Simulation summary

MFM capacitor of tetragonal (P4mm) PbZr<sub>0.5</sub>Ti<sub>0.5</sub>O<sub>3</sub> (001) with its Ni-terminated NiAl(001) top and bottom electrodes shorted, 17 cation planes thick, ending in (Zr,Ti)O2, ordered alloy, CsCl-type NiAl strained to fit the film, abrupt single-domain model, planes counted from the interface that the polarization points away from
functional: r2SCAN+rVV10
remark: not checked against measurements
layer-resolved out-of-plane cation–anion polar shift (cation layer 13): 0.31 Å
layer-resolved out-of-plane cation–anion polar shift (cation layer 14): 0.41 Å
layer-resolved out-of-plane cation–anion polar shift (cation layer 15): 0.31 Å
layer-resolved out-of-plane cation–anion polar shift (cation layer 16): 0.39 Å
layer-resolved out-of-plane cation–anion polar shift (cation layer 17): 0.26 Å

shorted metal/ferroelectric/metal capacitor with a tetragonal PbTiO<sub>3</sub> (001) film (space group P4mm) between a SrO-ended SrRuO<sub>3</sub>(001) bottom contact and a Pd(001) top contact, 17 cation planes thick, ending in TiO2, cubic perovskite SrRuO3 and fcc Pd strained to fit the film, abrupt single-domain model, polarized toward the top interface, planes counted from the interface that the polarization points away from
functional: r2SCAN+rVV10
remark: not checked against measurements
layer-resolved out-of-plane cation–anion polar shift (cation layer 13): 0.16 Å
layer-resolved out-of-plane cation–anion polar shift (cation layer 14): 0.18 Å
layer-resolved out-of-plane cation–anion polar shift (cation layer 15): 0.15 Å
layer-resolved out-of-plane cation–anion polar shift (cation layer 16): 0.18 Å
layer-resolved out-of-plane cation–anion polar shift (cation layer 17): 0.16 Å

short-circuited V(001)/PbZr<sub>0.5</sub>Ti<sub>0.5</sub>O<sub>3</sub>(001)/V(001) capacitor with a tetragonal P4mm film, 17 cation planes thick, ending in (Zr,Ti)O2, ordered alloy, bcc V strained to fit the film, abrupt single-domain model, planes counted from the interface that the polarization points away from
functional: r2SCAN+rVV10
remark: not checked against measurements; the electrode is strained by up to 5.3%
layer-resolved out-of-plane cation–anion polar shift (cation layer 13): 0.34 Å
layer-resolved out-of-plane cation–anion polar shift (cation layer 14): 0.46 Å
layer-resolved out-of-plane cation–anion polar shift (cation layer 15): 0.32 Å
layer-resolved out-of-plane cation–anion polar shift (cation layer 16): 0.46 Å
layer-resolved out-of-plane cation–anion polar shift (cation layer 17): 0.15 Å

a shorted capacitor of tetragonal (P4mm) PbTiO3 (001) on SrO-ended SrRuO3(001) and under Ag(001), 17 cation planes thick, ending in TiO2, cubic perovskite SrRuO3 and fcc Ag strained to fit the film, abrupt single-domain model, polarized away from the top interface, planes counted from the interface that the polarization points away from
functional: r2SCAN+rVV10
remark: not checked against measurements; the top electrode is strained by up to 5.0%
layer-resolved out-of-plane cation–anion polar shift (cation layer 13): 0.25 Å
layer-resolved out-of-plane cation–anion polar shift (cation layer 14): 0.31 Å
layer-resolved out-of-plane cation–anion polar shift (cation layer 15): 0.23 Å
layer-resolved out-of-plane cation–anion polar shift (cation layer 16): 0.28 Å
layer-resolved out-of-plane cation–anion polar shift (cation layer 17): 0.18 Å